{"formula": "Cu(P(CH3)3)(acac)/N2O thermal ALD of Cu on Cu(111)", "case": "doses: 10 Pa for 2 s then 100 Pa for 10 s, with 5 s purges, acac: acetylacetonate", "xc": "a mean-field microkinetic model on r2SCAN+rVV10//rev-vdW-DF2 (worse than guessing on published processes)", "remark": "this model missed its lab check; the model has no sink for the precursor's carbon, so any that stays limits growth; saturation is unsure, as dense layers rebuild the surface; no growth of Cu, with solid C favoured; that may be false, as this functional puts deposition too far uphill", "net number of Cu atoms deposited per unit area per cycle at 100 °C [atoms/nm²]": 0.089}